We ran r2SCAN, with independent particles on HfIr3B (space group Pm-3m) and found that its extinction coefficient κ of the film at a wavelength of 365 nm is 3.04 and its film refractive index at 365 nm is 4.45.
When a Sc3C4(010) slab (space group P2/c) is calculated with r²SCAN, the vacuum work function is 2.4 eV.
When B2P2O7F2 (space group C2) is calculated with r²SCAN, the V/N is 11 Å^3/atom.
We ran r2SCAN+U on La7Mo7O30 (space group R-3) and found that its phonon mean free path at 50% cumulative lattice thermal conductivity at room temperature (BTE, r2SCAN+U) is 25.8 nm and its 4-phonon to total scattering rate ratio τ_4ph⁻¹/τ_tot⁻¹ for heat-carrying modes (phonon BTE, r2SCAN+U, 300 K) is 5.2 %.